Computed values

Within LAK, Ba$_2$SrMgSi$_2$ (No. 26) is found to have an electron band mass of 0.33 m_0.
Within rev-vdW-DF2, PbO (No. 62) (remark: doubtful) is found to have an electron band mass of 0.28 m_0.
Within HSE06+D3, a free-standing 2D crystal of Y$_2$CI$_2$ (No. 166) (1 layer) is found to have an electron band mass of 0.34 m_0.
Within mBEEF, In$_2$GaP$_2$Sb (No. 44) is found to have an electron band mass of 0.06 m_0.
α-MgCl$_2$ (No. 166) was studied in rSCAN, where its electron band mass equals 0.39 m_0.
Within hybrid DFT (HSE06), KNaZnSe2 (C2/c) is found to have an electron band mass of 0.24 m_0.
Within HLE17, AlB$_2$PAs$_2$ (No. 44) is found to have an electron band mass of 0.49 m_0.
Within DFT (r2SCAN), Ga5AlP2As4 (Cm) is found to have an electron band mass of 0.11 m_0.
NaSbSe$_2$ (No. 12) was studied in PBEsol+D3, where its electron band mass equals 0.16 m_0.
Within MGGAC, Cs2AlH3F2 (Amm2) is found to have an electron band mass of 0.73 m_0.
ordered Hf$_{0.5}$Ti$_{0.5}$Se$_2$ (No. 7) was studied in DFT (r2SCAN) (remark: doubtful), where its electron band mass equals 1.72 m_0.
Within hybrid DFT (HSE06), Ti$_2$Fe$_3$Sb$_2$ (No. 160) (remark: doubtful) is found to have an electron band mass of 0.95 m_0.